First-principles data

C2/m CoGe(110) deposited on Imm2 SrSi₆N₈(110) was studied in r2SCAN+rVV10, where its shortest distance across the interface equals 1.89 Å. Within r2SCAN+rVV10 with HSE06 band edges, a Pmn2₁ Cu₂MgSiS₄(010)/I-42d CuGaS₂(101) heterostructure is found to have a ΔE_v (Cu₂MgSiS₄ relative to CuGaS₂) of -0.276 eV and a ΔE_c (Cu₂MgSiS₄ relative to CuGaS₂) of 0.647 eV. Within r2SCAN+rVV10, Pm-3m BaZrO3(110) on P42/nmc Zn3P2(100), fit 2 is found to have a work of separation W_sep of 1.24 J/m^2, a shortest distance across the interface of 1.93 Å and an interface dipole potential of -1.01 eV. Within r2SCAN+rVV10 with HSE06 band edges, 1L-antimonene on a Ti(11-20) electrode (remark: the sheet didn't stay whole; this method failed a lab check: a barrier's change between two contacts, against spectra) is found to have an n-type SBH of 1.24 eV and a p-type SBH of 0.230 eV. Fm-3m PbSe(100) on P42/mnm TiO2(100) was studied in r2SCAN+rVV10, where its work of separation W_sep equals 0.342 J/m^2, its shortest distance across the interface equals 2.90 Å and its interface dipole potential equals -0.818 eV. F-43m AlAs(110) deposited on I4/mmm Ca₄Bi₂O(001) was studied in r2SCAN+rVV10, where its work of separation W_sep equals 0.425 J/m^2, its shortest distance across the interface equals 2.89 Å and its interface dipole potential equals 0.816 eV. Within r2SCAN+rVV10 with HSE06 band edges, a P4/nmm WO₃(001)/I4₁/a SrWO₄(001) heterostructure is found to have a ΔE_v (WO₃ relative to SrWO₄) of 0.275 eV and a ΔE_c (WO₃ relative to SrWO₄) of -4.01 eV. P6/mmm MgB₂(10-11) deposited on Fm-3m NiO(100), fit 2 was studied in r2SCAN+rVV10, where its shortest distance across the interface equals 1.49 Å and its interface dipole potential equals -0.0795 eV. Within r2SCAN+rVV10, Fm-3m LaS(100) deposited on Fd-3m YPt₂(100) is found to have a work of separation W_sep of 1.84 J/m^2, a shortest distance across the interface of 2.42 Å and a contact potential difference of -2.44 eV. P2₁/m HfS₃(001) deposited on F-43m InP(110) was studied in r2SCAN+rVV10, where its work of separation W_sep equals 0.237 J/m^2, its shortest distance across the interface equals 3.27 Å and its interface dipole potential equals -0.185 eV. a P4/nmm SnO(001)/P2₁/m In₆S₇(001) heterostructure was studied in r2SCAN+rVV10 with HSE06 band edges, where its ΔE_v (SnO relative to In₆S₇) equals 0.456 eV and its ΔE_c (SnO relative to In₆S₇) equals -0.00729 eV. R-3 CaSnO₃(10-14) deposited on I-42d CdSiAs₂(110) was studied in r2SCAN+rVV10, where its work of separation W_sep equals 1.41 J/m^2, its shortest distance across the interface equals 1.66 Å and its interface dipole potential equals -0.573 eV. a P6₃mc InN(0001)B/P2₁/m V₂O₅(001) heterostructure, fit 2 was studied in r2SCAN+rVV10 with HSE06 band edges, where its ΔE_v (InN relative to V₂O₅) equals 2.08 eV and its ΔE_c (InN relative to V₂O₅) equals -0.0700 eV. a Fm-3m PbSe(111)/C2/m Ga₄GeO₈(20-1) heterostructure was studied in r2SCAN+rVV10 with HSE06 band edges, where its ΔE_v (PbSe relative to Ga₄GeO₈) equals 4.62 eV and its ΔE_c (PbSe relative to Ga₄GeO₈) equals 0.683 eV. Within DFT-r2SCAN, cubic magnesium dioxide is found to have a net magnetic moment μ of 0.00 Bohr magnetons per atom. I4₁/amd TiO₂(112) deposited on P4bm Ba₂TiSi₂O₈(100) was studied in r2SCAN+rVV10, where its work of separation W_sep equals 0.761 J/m^2, its shortest distance across the interface equals 1.95 Å and its interface dipole potential equals 2.41 eV. magnesium orthotellurate (R-3) was studied in DFT-HSE06, where its computed band gap equals 5.10 eV. Within DFT-r2SCAN, the (100) Ca1 Cu2 O2 surface (I4₁/amd) (remark: may be polar) is found to have a γ_surf of 0.98 J/m^2. Within DFT-r2SCAN, Ca1 O3 Sr2 (P-3m1) is found to have a ΔE_f of -3.03 eV per atom. Within DFT-r2SCAN, CaTi on amorphous ZrO2 (remark: a learned potential made the glass; this method failed a lab check: effective work function on HfO₂) is found to have an effective work function of 3.56 eV. a P-3m1 Nd₂O₂S(0001)/Cmcm Ta₃N₅(001) heterostructure was studied in r2SCAN+rVV10 with HSE06 band edges (remark: 4f levels left out), where its ΔE_v (Nd₂O₂S relative to Ta₃N₅) equals -0.395 eV and its ΔE_c (Nd₂O₂S relative to Ta₃N₅) equals 1.26 eV. 1L-ZrNCl on a Pd(111) electrode was studied in r2SCAN+rVV10 with HSE06 band edges (remark: this method failed a lab check: a barrier's change between two contacts, against spectra), where its n-type SBH equals 0.207 eV and its p-type SBH equals 2.67 eV. P42/mnm ZnF2(100) on P63/mmc MoTe2(0001) was studied in r2SCAN+rVV10 with HSE06 band edges, where its ΔE_v (ZnF₂ relative to MoTe₂) equals -5.12 eV and its ΔE_c (ZnF₂ relative to MoTe₂) equals -0.172 eV. P-3m1 ZrS2(0001) on P63/mmc MoTe2(0001) was studied in r2SCAN+rVV10, where its work of separation W_sep equals 0.372 J/m^2, its shortest distance across the interface equals 3.71 Å and its interface dipole potential equals 0.792 eV. Within r2SCAN+rVV10 with HSE06 band edges, a film of I4/mcm Hf₂Ge(101) on Cmc2₁ Rb₂S₃(100) (remark: this method failed a lab check: a barrier's change between two metals on one substrate) is found to have an n-type SBH of 1.31 eV and a p-type SBH of 1.08 eV. Within DFT-r2SCAN, As4 Be1 Ge2 Zn1 (I-4) is found to have a ΔE_f of -0.23 eV per atom. Within r2SCAN+rVV10 with HSE06 band edges, a Pn-3m SiC₂N₄(110)/Pnma Sb₂S₃(100) heterostructure is found to have a ΔE_v (SiC₂N₄ relative to Sb₂S₃) of -1.91 eV and a ΔE_c (SiC₂N₄ relative to Sb₂S₃) of 1.87 eV. Pm-3m BaNbO₃(100) deposited on Fm-3m Cu(100) was studied in r2SCAN+rVV10, where its work of separation W_sep equals 1.59 J/m^2, its shortest distance across the interface equals 2.24 Å and its contact potential difference equals -2.38 eV. a F-43m BN(110)/Pna2₁ CdP₂(100) heterostructure was studied in r2SCAN+rVV10 with HSE06 band edges, where its ΔE_v (BN relative to CdP₂) equals -2.58 eV and its ΔE_c (BN relative to CdP₂) equals 1.09 eV. monolayer CH stacked on monolayer BiOBr was studied in r2SCAN+rVV10 with HSE06 band edges (remark: unreliable, as it has next to no gap; this method failed a lab check: barrier for holes), where its ΔE_v (BiOBr relative to CH) equals -2.29 eV. Within r2SCAN+rVV10, P63/mmc RhTe(10-10) on F-43m SiGe(110) (remark: this method failed a lab check: work of separation) is found to have a work of separation W_sep of 2.00 J/m^2. P-3m1 BaMg2P2(0001) on P-3m1 BaMg2Sb2(0001), fit 2 was studied in r2SCAN+rVV10 with HSE06 band edges, where its ΔE_v (BaMg₂P₂ relative to BaMg₂Sb₂) equals -0.491 eV and its ΔE_c (BaMg₂P₂ relative to BaMg₂Sb₂) equals 0.100 eV.